Calculated properties

At the HSE06 level, a defect pair of a boron-for-carbon substitution and a chlorine-for-carbon substitution in 4H-silicon carbide (lowest-energy structure taken separately for each charge) (remark: its two charges lie on unlike sites or axes; not checked against measurements) shows an ε(+1/0) − E$_{VBM}$ at ΔV/V = -1.5% (hydrostatic) of 2.404 eV, an ε(+1/0) − E$_{VBM}$ at ΔV/V = +1.5% (hydrostatic) of 2.375 eV, a Fermi level above E$_{V}$ at which the stable charge state changes between +1 and 0, with -2% biaxial strain in the (001) plane of 2.403 eV, a Fermi level above E$_{V}$ at which the stable charge state changes between +1 and 0, with +2% biaxial strain in the (001) plane of 2.169 eV, a thermodynamic transition level (+1/0) relative to the valence band maximum, uniaxial stress along [100] giving -1% strain, energetically preferred orientation of 2.317 eV and a thermodynamic transition level (+1/0) relative to the valence band maximum, uniaxial stress along [100] giving +1% strain, energetically preferred orientation of 2.314 eV.
At the HSE06 level, a defect pair of an yttrium-for-zirconium substitution and a hydrogen interstitial defect in tetragonal zirconium silicate (I4$_{1}$/amd) (lowest-energy structure taken separately for each charge) (remark: the pair may not be bound; not checked against measurements) shows an ε(0/-2) − E$_{VBM}$ at ΔV/V = -1.5% (hydrostatic) of 5.115 eV, an ε(0/-2) − E$_{VBM}$ at ΔV/V = +1.5% (hydrostatic) of 5.075 eV, a Fermi level above E$_{V}$ at which the stable charge state changes between 0 and -2, with -2% biaxial strain in the (001) plane of 5.031 eV, a Fermi level above E$_{V}$ at which the stable charge state changes between 0 and -2, with +2% biaxial strain in the (001) plane of 5.143 eV, a thermodynamic transition level (0/-2) relative to the valence band maximum, uniaxial stress along [100] giving -1% strain, energetically preferred orientation of 5.084 eV and a thermodynamic transition level (0/-2) relative to the valence band maximum, uniaxial stress along [100] giving +1% strain, energetically preferred orientation of 5.114 eV.
According to HSE06, a defect pair of a manganese-for-gallium substitution and a silicon-for-gallium substitution in wurtzite gallium nitride (P6$_{3}$mc) (lowest-energy structure taken separately for each charge) (remark: not checked against measurements) has an ε(+1/0) − E$_{VBM}$ at ΔV/V = -1.5% (hydrostatic) of 1.275 eV, an ε(+1/0) − E$_{VBM}$ at ΔV/V = +1.5% (hydrostatic) of 1.185 eV, a Fermi level above E$_{V}$ at which the stable charge state changes between +1 and 0, with -2% biaxial strain in the (001) plane of 1.204 eV, a Fermi level above E$_{V}$ at which the stable charge state changes between +1 and 0, with +2% biaxial strain in the (001) plane of 1.141 eV, a thermodynamic transition level (+1/0) relative to the valence band maximum, uniaxial stress along [100] giving -1% strain, energetically preferred orientation of 1.199 eV and a thermodynamic transition level (+1/0) relative to the valence band maximum, uniaxial stress along [100] giving +1% strain, energetically preferred orientation of 1.223 eV.
According to HSE06, a defect pair of a nitrogen-for-oxygen substitution and a niobium-for-zirconium substitution in monoclinic zirconia (lowest-energy structure taken separately for each charge) (remark: the supercell may bias an open shell's anisotropy; its two charges lie on unlike sites or axes; not checked against measurements) has an ε(0/-1) − E$_{VBM}$ at ΔV/V = -1.5% (hydrostatic) of 4.356 eV, an ε(0/-1) − E$_{VBM}$ at ΔV/V = +1.5% (hydrostatic) of 4.252 eV, a Fermi level above E$_{V}$ at which the stable charge state changes between 0 and -1, with -2% biaxial strain in the (001) plane of 4.510 eV, a Fermi level above E$_{V}$ at which the stable charge state changes between 0 and -1, with +2% biaxial strain in the (001) plane of 4.142 eV, a thermodynamic transition level ε(0/-1) relative to the valence band maximum, uniaxial stress along [100] giving -1% strain of 4.342 eV and a thermodynamic transition level ε(0/-1) relative to the valence band maximum, uniaxial stress along [100] giving +1% strain of 4.245 eV.
According to HSE06, a defect pair of a hafnium-for-aluminum substitution and a strontium-for-lanthanum substitution in rhombohedral perovskite lanthanum aluminate (lowest-energy structure taken separately for each charge) (remark: rough, as the host's stress is far from linear; the supercell may bias an open shell's anisotropy; not checked against measurements) has an ε(+2/+1) − E$_{VBM}$ at ΔV/V = -1.5% (hydrostatic) of 0.017 eV, an ε(+2/+1) − E$_{VBM}$ at ΔV/V = +1.5% (hydrostatic) of 0.057 eV, a Fermi level above E$_{V}$ at which the stable charge state changes between +2 and +1, with +2% biaxial strain in the (001) plane of 0.070 eV and a thermodynamic transition level (+2/+1) relative to the valence band maximum, uniaxial stress along [100] giving +1% strain, energetically preferred orientation of 0.012 eV.
At the HSE06 level, an iridium-for-gallium substitution in zinc-blende gallium arsenide (lowest-energy structure taken separately for each charge) (remark: the spin is unsure) shows an ε(+1/0) − E$_{VBM}$ at ΔV/V = -1.5% (hydrostatic) of 0.497 eV, an ε(+1/0) − E$_{VBM}$ at ΔV/V = +1.5% (hydrostatic) of 0.503 eV, a defect level (+1/0) above E$_{v}$ with -2% biaxial strain in the (001) plane, in the energetically preferred orientation of 0.455 eV, a defect level (+1/0) above E$_{v}$ with +2% biaxial strain in the (001) plane, in the energetically preferred orientation of 0.306 eV, a thermodynamic transition level (+1/0) relative to the valence band maximum, uniaxial stress along [110] giving -1% strain, energetically preferred orientation of 0.425 eV and a thermodynamic transition level (+1/0) relative to the valence band maximum, uniaxial stress along [110] giving +1% strain, energetically preferred orientation of 0.483 eV.
According to HSE06, a defect pair of sulfur at a substitutional site and a vacancy in diamond-cubic germanium (Fd$\bar{3}$m) (lowest-energy structure taken separately for each charge) (remark: the spin is unsure) has an ε(+1/0) − E$_{VBM}$ at ΔV/V = -1.5% (hydrostatic) of 0.032 eV, an ε(+1/0) − E$_{VBM}$ at ΔV/V = +1.5% (hydrostatic) of 0.039 eV, a defect level (+1/0) above E$_{v}$ with -2% biaxial strain in the (001) plane, in the energetically preferred orientation of 0.071 eV, a thermodynamic transition level (+1/0) relative to the valence band maximum, uniaxial stress along [110] giving -1% strain, energetically preferred orientation of 0.051 eV and a thermodynamic transition level (+1/0) relative to the valence band maximum, uniaxial stress along [110] giving +1% strain, energetically preferred orientation of 0.014 eV.
According to HSE06, a defect pair of antimony at a substitutional site and selenium at a substitutional site in diamond cubic silicon (lowest-energy structure taken separately for each charge) has an ε(+1/0) − E$_{VBM}$ at ΔV/V = -1.5% (hydrostatic) of 1.008 eV, an ε(+1/0) − E$_{VBM}$ at ΔV/V = +1.5% (hydrostatic) of 1.028 eV, a defect level (+1/0) above E$_{v}$ with -2% biaxial strain in the (001) plane, in the energetically preferred orientation of 0.858 eV, a thermodynamic transition level (+1/0) relative to the valence band maximum, uniaxial stress along [110] giving -1% strain, energetically preferred orientation of 0.942 eV and a thermodynamic transition level (+1/0) relative to the valence band maximum, uniaxial stress along [110] giving +1% strain, energetically preferred orientation of 0.990 eV.
According to HSE06, Zr on Al's site next to Zr on Al's site in α-Al2O3 (R-3c) (in its lowest form at each charge) (remark: the spin is unsure; the supercell may bias an open shell's anisotropy; its two charges lie on unlike sites or axes; not checked against measurements) has an ε(0/-1) − E$_{VBM}$ at ΔV/V = -1.5% (hydrostatic) of 6.678 eV, an ε(0/-1) − E$_{VBM}$ at ΔV/V = +1.5% (hydrostatic) of 6.517 eV, a Fermi level above E$_{V}$ at which the stable charge state changes between 0 and -1, with -2% biaxial strain in the (001) plane of 6.328 eV, a Fermi level above E$_{V}$ at which the stable charge state changes between 0 and -1, with +2% biaxial strain in the (001) plane of 6.611 eV, a thermodynamic transition level (0/-1) relative to the valence band maximum, uniaxial stress along [100] giving -1% strain, energetically preferred orientation of 6.531 eV and a thermodynamic transition level (0/-1) relative to the valence band maximum, uniaxial stress along [100] giving +1% strain, energetically preferred orientation of 6.554 eV.
According to HSE06, Fe on Ga's site next to Zn on Ga's site in β-Ga2O3 (C2/m) (in its lowest form at each charge) (remark: the spin is unsure; the supercell may bias an open shell's anisotropy; not checked against measurements) has an ε(+1/0) − E$_{VBM}$ at ΔV/V = -1.5% (hydrostatic) of 0.692 eV, an ε(+1/0) − E$_{VBM}$ at ΔV/V = +1.5% (hydrostatic) of 0.614 eV, a Fermi level above E$_{V}$ at which the stable charge state changes between +1 and 0, with -2% biaxial strain in the (001) plane of 0.753 eV, a Fermi level above E$_{V}$ at which the stable charge state changes between +1 and 0, with +2% biaxial strain in the (001) plane of 0.464 eV, a thermodynamic transition level ε(+1/0) relative to the valence band maximum, uniaxial stress along [100] giving -1% strain of 0.674 eV and a thermodynamic transition level ε(+1/0) relative to the valence band maximum, uniaxial stress along [100] giving +1% strain of 0.617 eV.
At the HSE06 level, a defect pair of a calcium-for-aluminum substitution and a magnesium-for-aluminum substitution in wurtzite aluminum nitride (lowest-energy structure taken separately for each charge) (remark: the spin is unsure; its two charges lie on unlike sites or axes; not checked against measurements) shows an ε(+1/0) − E$_{VBM}$ at ΔV/V = -1.5% (hydrostatic) of 0.356 eV, an ε(+1/0) − E$_{VBM}$ at ΔV/V = +1.5% (hydrostatic) of 0.359 eV, a Fermi level above E$_{V}$ at which the stable charge state changes between +1 and 0, with -2% biaxial strain in the (001) plane of 0.471 eV, a Fermi level above E$_{V}$ at which the stable charge state changes between +1 and 0, with +2% biaxial strain in the (001) plane of 0.235 eV, a thermodynamic transition level (+1/0) relative to the valence band maximum, uniaxial stress along [100] giving -1% strain, energetically preferred orientation of 0.383 eV and a thermodynamic transition level (+1/0) relative to the valence band maximum, uniaxial stress along [100] giving +1% strain, energetically preferred orientation of 0.332 eV.